Simulation summary

r²SCAN0 gives Rb₂ThCl₆ (P3̄m1, No. 164) a volume of 32.0 Å3/atom.

r2SCAN meta-GGA gives RhOF (P2₁/c, No. 14) a ρ of 6.87 g/cc, an energy relative to competing phases of 24 meV atom⁻¹ and a cohesive energy of the solid of 4.33 eV per atom.

HSE06 hybrid DFT gives Sr₃Sc₂O₅Cl₂ (I4/mmm, No. 139) a calculated minimum direct energy gap of 6.08 eV.

r2SCAN meta-GGA predicts that CsTl₄F₅ (P2₁/m, No. 11) has an electronic contribution to the dielectric constant of 3.33, a min ω_opt(Γ) of 8 1/cm and a max. Gamma-point phonon frequency (incl. LO/TO splitting) of 323 1/cm.

HSE06 hybrid DFT predicts that rhombohedral double perovskite Sr₂CrOsO₆ has a bandgap calculated with the HSE06 hybrid functional of 2.25 eV.

DFT-LDA predicts that Hf₃Zr₂BSb₃ (P6₃/mcm, No. 193) (compare: elements) has a V0 (LDA) of 18.69 Å3/atom and an energy of formation ΔEf (DFT-LDA) of -0.773 eV per atom.

r²SCAN+U predicts that Mo4O11 (Pnma) has a ρ of 4.02 g/cc and a density of states at the Fermi level of 0.18 per eV per atom.

r2SCAN meta-GGA predicts that BaCr2F7 (C2) has a calculated energy gap of 0.50 eV.